Computed values

[PET-OMat-S (machine-learned potential)] In3P2Sb (I-4m2) (remark: doubtful: the cell and its end members may not have kept one structure): mixing energy relative to InSb and InP in the F-43m structure = 39.82 meV atom⁻¹